Computed values

r2SCAN+rVV10 gives Ge4Te3Se4 in P-1 a mass per unit volume of 5.17 g/cm^3, an energy relative to competing phases of 50 meV atom⁻¹ and a cohesive energy per atom of 3.28 eV/atom.

r²SCAN predicts that Nb<sub>2</sub>CN in I4<sub>1</sub>/amd has a mass per unit volume of 7.97 g/cm^3, an energy relative to competing phases of 90 meV atom⁻¹, a cohesive energy per atom of 7.20 eV/atom and a Fermi-level density of states of 0.43 per eV per atom.

r²SCAN predicts that SmRu2P2 in I4/mmm has a mass per unit volume of 8.61 g/cm^3, an energy relative to competing phases of -43 meV atom⁻¹ and a Fermi-level density of states of 0.41 per eV per atom.

r²SCAN predicts that Li3Ni2Zn8 in I-43m has a mass per unit volume of 6.39 g/cm^3, an energy relative to competing phases of 21 meV atom⁻¹, a cohesive energy per atom of 2.18 eV/atom and a Fermi-level density of states of 0.43 per eV per atom.